## 3C-SiC (space group F-43m, No. 216), manganese interstitial defect (Mn<sub>i</sub>)
HSE06 + a hydrogenic model with r2SCAN's band mass results
remark: a lower state may be missing; less sure for a partly filled d or f shell; this method missed its lab check
trap level E<sub>t</sub> − E<sub>v</sub> (0/1+): 2.19 eV
donor ionization energy (0/1+): 0.04 eV

## Rh interstitial in a-Si<sub>3</sub>N<sub>4</sub>, averaged over cells with only the lowest-energy site of each counted
PBEsol on r2SCAN geometries results
remark: not checked against measurements; a learned potential made the glass; the guest binds to a flaw of the glass in some cells; charge or spin leaves the guest in some cells; inside a band
trap level E<sub>t</sub> − E<sub>v</sub> (2+/3+): -0.21 eV

## monoclinic HfO<sub>2</sub> (space group P2<sub>1</sub>/c, No. 14), molybdenum interstitial defect (Mo<sub>i</sub>), net magnetization 1 μB (q = +1), 0 μB (q = 0)
r²SCAN results
remark: the spin is unsure; this method missed its lab check
trap level E<sub>t</sub> − E<sub>v</sub> (0/1+): 3.59 eV
donor ionization energy (0/1+): 1.00 eV

## interstitial Ru in a-SiCN:H with 21 at.% H, averaged over cells with only the lowest-energy site of each counted
DD-PBE0 on r2SCAN geometries results
remark: not checked against measurements; the glass is a bond-switching model; charge or spin leaves the guest in some cells; the guest binds to a flaw of the glass in some cells; this method may prefer other sites
trap level E<sub>t</sub> − E<sub>v</sub> (2+/3+): 0.32 eV